orthorhombic Au2TeO3 (Pma2) was studied in rev-vdW-DF2, where its density equals 9.256 g/cm³, its mean distance to the nearest neighbour equals 2.000 Å, its lattice constant a equals 9.579 Å, its lattice constant b equals 5.989 Å, its lattice constant c equals 3.562 Å and its mean distance from the Au site to its 6 nearest neighbours equals 2.719 Å. When unstrained Al2Cu (Al2Cu type, I4/mcm) is measured, the band gap is 0 eV (a metal, no gap). trigonal Al2Cu (P-3m1) (on the lattice of NiAl2) was studied in PBE, where its computed band gap equals 0.00 eV.